Q: What does HSE06-D3(BJ)//r2SCAN+rVV10 give for the reaction O-H* + ZnEt2 → O-ZnEt* + C2H6 (first ligand exchange) on α-cristobalite SiO$_{2}$(101) bearing 2.4 OSiMe3 groups and 2.4 OH groups per nm² (calculated in a cell of 1.63 square nanometers)?
A: The calculated thin-slab band gap with surface states for the starting surface is 6.73 eV, the highest occupied level of the slab relative to the vacuum level before the reaction is -7.51 eV, the pre-reaction slab LUMO (vs. vacuum) is -0.79 eV, the calculated transition-state bandgap of the thin slab with surface states included is 5.72 eV, the calculated electronic gap of the thin slab model with its surface states following the reaction and release of any volatile product is 6.22 eV and the vacuum-referenced highest occupied level of the reacted slab once any volatile product has desorbed is -7.02 eV.

Q: What does HSE06-D3(BJ)//r2SCAN+rVV10 give for the reaction Si-H* + BEt3 → Si-BEt2* + C2H6 (ligand exchange on a hydrogen-ended surface) on Si(100)-(2×1) with a monolayer of hydrogen (one H on every dimerized Si) (calculated in a cell of 1.18 square nanometers) (remark: its k-points omit Γ, so the gap may be too wide)?
A: The calculated thin-slab band gap with surface states for the starting surface is 2.12 eV, the highest occupied level of the slab relative to the vacuum level before the reaction is -5.50 eV, the pre-reaction slab LUMO (vs. vacuum) is -3.38 eV, the calculated transition-state bandgap of the thin slab with surface states included is 2.11 eV, the calculated electronic gap of the thin slab model with its surface states following the reaction and release of any volatile product is 2.12 eV and the vacuum-referenced highest occupied level of the reacted slab once any volatile product has desorbed is -5.21 eV.

Task: estimate the HSE06-D3(BJ)//r2SCAN+rVV10 result for the etch step (*N)2(*NH)SiCl + HF(g) + HF(g) → (*N)(*NH)SiClF + *NH + HF(g) (HF breaking the Si-N back bond (to *N), with a second HF as the proton's relay) on β-Si$_{3}$N$_{4}$(0001) with Cl and NH coverages of 6.0 and 6.0 nm⁻² (computational cell spanning 1.50 nm² in the surface plane) (remark: one edge is a state of the slab's back).
Answer: calculated electronic band gap of the thin slab prior to the step, with surface states included 4.97 eV, highest occupied level of the slab relative to the vacuum level before reaction -7.07 eV, E$_{LUMO}$ (slab, before reaction, vs. vacuum) -2.10 eV, calculated E$_{LUMO}$ − E$_{HOMO}$ of the reacted thin slab (surface states counted, any gas product removed) 4.97 eV, vacuum-referenced energy of the slab's highest occupied state after reaction and desorption of any volatile product -7.16 eV and E$_{LUMO}$ − E$_{vac}$ of the slab (after the step, any gaseous product desorbed) -2.19 eV

Q: What does r2SCAN+rVV10 give for the etch step (*Si)GeCl3 + *Si-Cl → *Si-*Si + GeCl4(g), where the two that stay were already bonded before the step (GeCl4 leaving, with a neighbour's Cl; once the site has reacted with 2 HCl) on Si0.5Ge0.5(100)-(2×1), with one Cl on each dimer atom (at the Ge that starts bonded to Cl at 2.15, Cl at 2.16, Cl at 2.16 and Si at 2.45 Å, whose 2.45 Å bond breaks, 1.22 nm² cell) (remark: includes the strain of a crowded layer; its k-points omit Γ, so the gap may be too wide; one random arrangement of the alloy)?
A: The calculated electronic band gap of the thin slab prior to the step, with surface states included is 1.64 eV.

Q: What does HSE06-D3(BJ)//r2SCAN+rVV10 give for the etch step (*Ge)GeF3 + H2O(g) → *GeH + GeF3(OH)(g) (H2O breaking the last Ge-Ge back bond; once the site has reacted with 2 HF) on hydrogen-terminated germanium (110) with one Ge-H bond per top-layer atom (computational cell spanning 1.36 nm² in the surface plane) (remark: its k-points omit Γ, so the gap may be too wide; may include the relief of strain in an etched pit; other bonds change too)?
A: The calculated E$_{LUMO}$ − E$_{HOMO}$ of the reacted thin slab (surface states counted, any gas product removed) is 2.52 eV, the vacuum-referenced energy of the slab's highest occupied state after reaction and desorption of any volatile product is -5.19 eV and the E$_{LUMO}$ − E$_{vac}$ of the slab (after the step, any gaseous product desorbed) is -2.67 eV.